DFT results

[HSE06] zincblende gallium arsenide in F-43m, Ir_Ga defect, charge state +1, 1 unpaired electron (remark: rough, as its electronic state depends on the k-points): minimum principal value of the onsite force-constant tensor Φ_ii of the iridium atom = 15.9 eV/Å², intermediate principal on-site spring constant k_mid of iridium = 16.1 eV/Å², Ir self-force constant along the stiffest principal axis = 16.1 eV/Å²